Calculated properties

## Zn4Si3GeO12 [R3]
SCAN+rVV10 results
directional harmonic mean hole mass ⟨1/mh*⟩⁻¹: 2.050 m_0

## InAl2P3 [Cc]
DFT-LDA results
directional harmonic mean hole mass ⟨1/mh*⟩⁻¹: 0.286 m_0

## K2I3Br [C2/m]
DFT (PBEsol) results
remark: doubtful
directional harmonic mean hole mass ⟨1/mh*⟩⁻¹: 1.640 m_0

## BeTl2GeTe4 [I-42m]
DFT-LDA results
directional harmonic mean hole mass ⟨1/mh*⟩⁻¹: 0.546 m_0